Q: What does HSE06-D3(BJ) on r²SCAN+rVV10 geometries give for two parallel GaS layers in AbbA AbbA registry (vertical pressure Pz = 4 GPa, site labels in bottom-up order, uppercase anions) (remark: not checked against measurements; sensitive to the layer spacing, which this method didn't relax)?
A: The E − E(AbbA BccB), or H − H(AbbA BccB) is 252.54 meV per unit cell.